Simulation summary

* amorphous ternary oxide containing gallium and zinc in a mole ratio of 5 to 1, Ga atom (neighbours O at 1.80, 1.82 and 1.86 Å; nearest metal Ga at 2.59 Å; 2.47 Å from the defect) at an O vacancy holding one H (charge 0; as H on metal; the missing O was bonded to 3 Ga; nearest metals Ga at 1.8 Å, Ga at 1.9 Å, Ga at 2.5 Å, Ga at 3.0 Å and Zn at 3.0 Å): LAK on r²SCAN geometries (remark: a learned potential made the glass; this form is never the stable one in HSE06) s-channel spin population in the atom's projector augmented-wave sphere 0.021 electrons, p spin population ρ$_{p}$ inside the atom's PAW sphere 0.058 electrons, local d spin magnetization in the PAW sphere 0.024 electrons
* anatase titania, vanadium atom occupying a titanium lattice site, charge +2, spin 1/2, about C1 symmetry, nucleus: Ti with 6 O at 1.88 to 2.23 Å, 2.23 Å from the atom with the most spin: PBEsol on HSE06 geometries (remark: hardly checked against measurements for such a metal; a lower, rearranged state exists) ⁴⁷Ti isotropic hyperfine coupling constant 1.70 MHz, dipolar hyperfine constant T for ⁴⁷Ti (A∥ = a$_{iso}$ + 2T) 0.06 MHz
* amorphous In-Ga-Zn-O (In:Ga:Zn = 1:4:1), O atom (bonded to 3 Ga at 1.83 to 1.99 Å), quenched structure 7, no defects: r²SCAN with semicore states (remark: such values missed their lab check; a learned potential made the glass) nuclear quadrupole coupling constant C_Q of ¹⁷O -4.81 MHz
* amorphous ternary oxide containing indium and zinc in a mole ratio of 5 to 1, O atom (neighbours Zn at 1.89 Å (which has 4 O), In at 2.06 Å (5 O), In at 2.16 Å (4 O), In at 2.45 Å (6 O); 2.31 Å from the defect) at an O vacancy holding one H (charge +1; as H on metal; the missing O was bonded to 3 In; nearest metals In at 2.1 Å, In at 2.3 Å, In at 2.4 Å, Zn at 3.1 Å and In at 3.8 Å): HSE06 on r²SCAN geometries (remark: such values missed their lab check; a learned potential made the glass) nuclear quadrupole coupling constant C_Q of ¹⁷O -1.65 MHz, EFG asymmetry parameter η 0.62
* bromine transfer from adsorbed SiBr$_{3}$N(CH$_{3}$)$_{2}$ to the Si-terminated HfSi(210) surface (b < c < a setting) to form adsorbed SiBr$_{2}$N(CH$_{3}$)$_{2}$: optB88-vdW//rev-vdW-DF2 (remark: the same calculation in rev-vdW-DF2 missed its lab check; the saddle is mainly another motion than the bond's breaking) activation barrier relative to the adsorbed reactant 0.16 eV, E$_{TS}$ relative to the gas-phase reactant -1.07 eV
* silicon (amorphous, hydrogenated, 10 at.% H, cell formula H$_{12}$Si$_{108}$), one Kr atom, energetically preferred site in one glass model, centered 2.57 Å from the nearest atom of the unperturbed network, closest approach Kr–H at 2.68 Å: PBE0-D3(BJ) on r²SCAN+rVV10 geometries (remark: not checked against measurements; a learned potential made the glass) insertion energy (from the gas phase, negative when bound) -0.28 eV
* LiF (100), reaction Li(N2H4)* + F* → Li vacancy + LiF(N2H4)(g) at a top Li atom (originally bonded to 5 F), 1.18 nm² surface cell: ωB97M-V//r²SCAN+rVV10 (remark: not checked against measurements) ΔE$_{des}$ of the etch product 3.59 eV
* the reaction TiCpCl3* → TiCpCl2* + Cl* on Al-terminated Al3Ti(110) precovered with 7.1 CH3 per nm², 1.4 nm² cell: optB88-vdW//rev-vdW-DF2 (remark: the same calculation in rev-vdW-DF2 missed its lab check on clean surfaces' barriers; the layer has a lower arrangement that the search missed; the saddle has no imaginary mode on a rigid slab; the program warned about an electronic state; the search may have missed a lower arrangement of the layer; the layer is metastable) E$_{TS}$ relative to the gas-phase reactant 0.37 eV